- AgCl (P63mc): GGA-PBEsol (remark: doubtful) static εr 6.8 [experiment: AgCl (cerargyrite, Fm-3m): static permittivity 12.3]